optB88-vdW on rev-vdW-DF2 geometries run on unmodified tantalum (110), ordered monolayer of the amine C18H39N (R-NH2 → RNH2*, R = octadecyl) (remark: this kind of calculation missed its lab check) finished: grafting density giving the lowest per-molecule energy (of 3.72, 4.35 and 5.21) = 3.72 molecules/nm²
BEEF-vdW on rev-vdW-DF2 geometries run on bare Ag(111), ordered monolayer of the amine C4H11N (R-NH2 → RNH2*, R = butyl) (remark: this kind of calculation missed its lab check; at one density or more, not every molecule is bonded to the surface) finished: grafting density giving the lowest per-molecule energy (of 3.97, 4.63 and 5.56) = 5.56 molecules/nm²
r²SCAN+rVV10 on rev-vdW-DF2 geometries run on unmodified rhodium (111), ordered monolayer of the carboxylic acid C7H5F9O2 (R-COOH → RCOO* + ½ H2, R = 1H,1H,2H,2H-perfluorohexyl) (remark: this kind of calculation missed its lab check) finished: grafting density giving the lowest per-molecule energy (of 2.3, 2.68 and 3.22) = 3.22 molecules/nm²
BEEF-vdW on rev-vdW-DF2 geometries run on bare NiAl(110), ordered monolayer of the phosphonic acid C18H39O3P (R-PO(OH)2 → RPO3H* + ½ H2, R = octadecyl) (remark: this kind of calculation missed its lab check) finished: molecular surface concentration (3.46 or 4.33, whichever has the lower energy per molecule) = 4.33 molecules/nm²
r²SCAN+rVV10 on rev-vdW-DF2 geometries run on unpassivated (110) face of rutile-structured GeO₂, ordered monolayer of the amine C6H7N (R-NH2 → RNH2*, R = phenyl) (remark: this kind of calculation missed its lab check; sensitive to the slab's thickness; at one density or more, not every molecule is bonded to the surface) finished: grafting density giving the lowest per-molecule energy (of 2.8, 3.74 and 4.2) = 2.80 molecules/nm²
r²SCAN+rVV10 on rev-vdW-DF2 geometries run on bare tetragonal SrTiO3(001), SrO-ended, ordered monolayer of the sulfonic acid C6H6O3S (R-SO3H → RSO3* + H*, R = phenyl, H* on a surface anion) (remark: this kind of calculation missed its lab check; at one density or more, includes a rearrangement of the surface) finished: grafting density giving the lowest per-molecule energy (of 2.2, 3.3 and 4.95) = 2.20 molecules/nm²
BEEF-vdW on rev-vdW-DF2 geometries run on bare rutile SnO2(110), ordered monolayer of the phosphonic acid C4H11O3P (R-PO(OH)2 → RPO3H* + H*, R = butyl, H* on a surface anion) (remark: this kind of calculation missed its lab check; sensitive to the slab's thickness; at one density or more, not every molecule is bonded to the surface; at one density or more, protons moved, so the layer isn't quite the equation's product; at one density or more, a proton has passed between the heads, so the equation gives their average form) finished: grafting density giving the lowest per-molecule energy (of 2.33, 3.11 and 4.66) = 2.33 molecules/nm²
r²SCAN+rVV10 on rev-vdW-DF2 geometries run on bare Cu(100), ordered monolayer of the phosphonic acid C11H23O3P (R-PO(OH)2 → RPO3H* + ½ H2, R = undec-10-enyl) (remark: this kind of calculation missed its lab check; at one density or more, a proton has passed between the heads, so the equation gives their average form) finished: grafting density giving the lowest per-molecule energy (of 3.94, 4.51 and 5.26) = 4.51 molecules/nm²
rev-vdW-DF2 run on bare RuAl(110), ordered monolayer of the phosphonic acid C12H27O3P (R-PO(OH)2 → RPO3H* + ½ H2, R = dodecyl) (remark: this kind of calculation missed its lab check; r2SCAN+rVV10's magnetism here may be an artefact) finished: molecular surface concentration (3.19 or 3.99, whichever has the lower energy per molecule) = 3.19 molecules/nm²
r²SCAN+rVV10 on rev-vdW-DF2 geometries run on unmodified aluminum (111), ordered monolayer of the alkyne C6H10 (R-C≡CH → RCC* + ½ H2, R = butyl) (remark: this kind of calculation missed its lab check) finished: grafting density giving the lowest per-molecule energy (of 3.63, 4.15 and 4.84) = 3.63 molecules/nm²